First-principles data

crystal	symmetry	system	functional	result
MgYRh4Sb2	R-3m	(11-20) surface, 8.9 Å film	DFT (PBEsol)	density of states within about 0.2 eV of the Fermi energy 0.570 states/eV per atom
Ti₂FePt	P4/mmm	-	r2SCAN meta-GGA	density of states within about 0.2 eV of the Fermi energy 0.823 states/eV per atom; mean carrier speed at the Fermi energy 2.696 10⁵ m/s